{"formula": "Nb1 O5 V1", "sg": "#129", "xc": "r²SCAN", "remark": "doubtful", "electron effective mass [m_0]": 0.98}
{"formula": "C9H5N", "sg": "P-1", "xc": "vdW-DF-cx", "remark": "doubtful", "electron effective mass [m_0]": 2.34}
{"formula": "36H-carborundum", "case": "uniaxial [0001] strain of +1.5%", "xc": "GFN1-xTB (tight binding)", "electron effective mass [m_0]": 0.75, "lab value": "unstrained SiC (α, wurtzite, P63mc): electron mass 0.6 m_e"}
{"formula": "Cd2 Hf1 N4 Zr1", "sg": "#10", "case": "cell parameters taken from Mg2HfZrN4", "xc": "LDA+U", "remark": "doubtful", "electron effective mass [m_0]": 0.93}
{"formula": "C10H24Cu2N4O8", "sg": "#2", "case": "at 4 GPa", "xc": "MVS", "remark": "not the ground state; doubtful", "electron effective mass [m_0]": 2.72}
{"formula": "C2 Si1 Zr1", "sg": "#156", "case": "(0001) in-plane biaxial strain of +0.75%", "xc": "revTPSS", "electron effective mass [m_0]": 0.33}
{"formula": "Cd1 Hg1 Mg1 Te4 Zn1", "sg": "#25", "xc": "r²SCAN", "electron effective mass [m_0]": 0.10}
{"formula": "Cd4 O8 Si1 Sn1", "sg": "#10", "xc": "mBJ", "electron effective mass [m_0]": 0.29}
{"formula": "Zn2HgS2Te", "sg": "I-4m2", "xc": "r²SCAN", "electron effective mass [m_0]": 0.11}
{"formula": "CBr3F", "sg": "Pnma", "case": "at 6 GPa", "xc": "r²SCAN+D3(BJ)", "remark": "doubtful", "electron effective mass [m_0]": 2.89}
{"formula": "Cd2GeO4 (cadmium orthogermanate)", "sg": "#139", "xc": "vdW-DF-C09", "electron effective mass [m_0]": 0.13, "lab value": "Cd2GeO4 (amorphous): electron mass 0.33 m_e"}
{"formula": "K1 Nb1 O4 Rb2", "sg": "#121", "xc": "PBEsol", "electron effective mass [m_0]": 0.60}